Ni$_3$Si$_5$Sb (space group P3m1), at the lattice parameters of Ni$_3$Si$_5$As / DFT-PBEsol / mean nearest-neighbor separation: 2.285 Å / mean distance d$_{avg}$ of the 10 nearest atoms from the Sb site: 2.766 Å